Q: What does r2SCAN+rVV10 give for BiOCl on SnS2?
A: The binding energy Eb is 11.6 meV/Å², the interface spacing is 3.35 angstrom and the interlayer dipole step is -0.0361 eV.

Task: estimate the r2SCAN+rVV10 result for PtSeS on InSe.
Answer: binding energy Eb 13.0 meV/Å², interface spacing 3.36 angstrom and interlayer dipole step 0.0848 eV

Q: What does r2SCAN+rVV10 give for monolayer WSi2N4 stacked on monolayer MgPSe3?
A: The binding energy Eb is 15.2 meV/Å², the interface spacing is 3.31 angstrom and the interlayer dipole step is -0.120 eV.

Q: What does r2SCAN+rVV10 give for monolayer Bi2Te2S stacked on monolayer MoTeS?
A: The binding energy Eb is 15.7 meV/Å², the interface spacing is 3.53 angstrom and the interlayer dipole step is -0.0939 eV.

Task: estimate the r2SCAN+rVV10 result for MgCl2 on PdS2.
Answer: binding energy Eb 10.8 meV/Å², interface spacing 3.31 angstrom and interlayer dipole step -0.0865 eV

Q: What does r2SCAN+rVV10 give for LaOCl on phosphorene?
A: The binding energy Eb is 12.8 meV/Å², the interface spacing is 3.41 angstrom and the interlayer dipole step is -0.102 eV.

Task: estimate the r2SCAN+rVV10 result for monolayer CdBr2 stacked on monolayer CdPSe3.
Answer: binding energy Eb 10.5 meV/Å², interface spacing 3.56 angstrom and interlayer dipole step -0.0338 eV

Q: What does r2SCAN+rVV10 give for monolayer MoSi2N4 stacked on monolayer GaS?
A: The binding energy Eb is 16.5 meV/Å², the interface spacing is 3.33 angstrom and the interlayer dipole step is -0.0711 eV.

Task: estimate the r2SCAN+rVV10 result for monolayer CF stacked on monolayer BiOI.
Answer: binding energy Eb 11.6 meV/Å², interface spacing 3.21 angstrom and interlayer dipole step -0.0745 eV

Task: estimate the r2SCAN+rVV10 result for monolayer ZrSe3 stacked on monolayer BiTeI.
Answer: binding energy Eb 12.8 meV/Å², interface spacing 3.62 angstrom and interlayer dipole step -0.0126 eV

Q: What does r2SCAN+rVV10 give for monolayer HfS3 stacked on monolayer MgAl2Se4?
A: The binding energy Eb is 14.1 meV/Å², the interface spacing is 3.56 angstrom and the interlayer dipole step is 0.0200 eV.

Q: What does r2SCAN+rVV10 give for monolayer InOCl stacked on monolayer InSe?
A: The binding energy Eb is 9.21 meV/Å², the interface spacing is 3.38 angstrom and the interlayer dipole step is -0.0172 eV.